Simulation summary

SevenNet-l3i5 (machine-learned potential) run on cubic TiGe in F-43m, on the lattice of PbGe finished: bulk modulus K = 29 GPa
r2SCAN meta-GGA run on hexagonal Re3N in P-6m2, +2% biaxial strain in the (11-20) plane (remark: doubtful: the k-mesh, or the interpolation on it, may be too coarse) finished: density of states within about 0.2 eV of the Fermi energy = 0.447 states/eV per atom, mean Fermi speed = 5.957 10⁵ m/s
r2SCAN meta-GGA run on PtIn2 in I4/mcm, on the lattice of PtTl2 finished: theoretical bandgap = 0.00 eV
DFT (PBE) run on monoclinic MoTa2VO8 in Cm, -1% biaxial strain in the (001) plane finished: longest center-to-vertex distance in the Mo coordination polyhedron = 1.772 Å, lattice strain Δd/d0 of the (001) planes = 0.909 %
DFT (PBE) run on rutile MoO2 in P4_2/mnm, +1.2% uniaxial strain along [001] finished: largest on-site spin moment = 1.145 μ_B, elastic strain energy = 1.625 meV atom⁻¹, stress along the uniaxial loading direction (positive for tension) = 4.038 GPa
r2SCAN meta-GGA run on GaBP2 in R3m, -4.5% biaxial strain in the (0001) plane (remark: without LO-TO splitting) finished: maximum zone-center phonon frequency (no LO-TO splitting) = 736 cm⁻¹
DFT (PBEsol) run on orthorhombic Ca2GaIn in Amm2 finished: density of states within about 0.2 eV of the Fermi energy = 0.469 states/eV per atom, mean Fermi speed = 5.699 10⁵ m/s
rigid-ion Morse (force field) run on Ti2SiGeO8 in Imm2, -3% biaxial strain in the (001) plane finished: V/N = 9.3 Å³/atom
PBE+D3 run on As, sheet, -2% biaxial strain in its plane (remark: doubtful) finished: elastic strain energy = 7.861 meV atom⁻¹
rev-vdW-DF2 run on orthorhombic AlB2N3 in Amm2, at 1 GPa finished: V/N = 9.9 Å³/atom
rVV10 run on tetragonal CdSnSe2 in P4mm finished: E_form = -0.25 eV atom⁻¹
PET-OMAD-S (machine-learned potential) run on trigonal Ca2TiNbSe6 in P-3m1 finished: E_form = -1.16 eV atom⁻¹
r2SCAN meta-GGA run on hexagonal HfMoN2 in P-6 finished: density of states within about 0.4 eV of the Fermi energy = 0.186 states/eV per atom
SevenNet-l3i5 (machine-learned potential) run on rhombohedral ScLaInAlO6 in R3 finished: bulk modulus K = 149 GPa
PBE+D3(BJ) run on zinc-blende InP in F-43m, +2% uniaxial strain along [111] finished: theoretical minimum direct band gap = 0.423 eV [expt.: unstrained InP (zinc-blende, F-43m): band gap 1.29 eV]
DFT (PBE) run on Ba2HfZrO6 in Fm-3m, -1.5% uniaxial strain along [110] finished: theoretical bandgap = 3.22 eV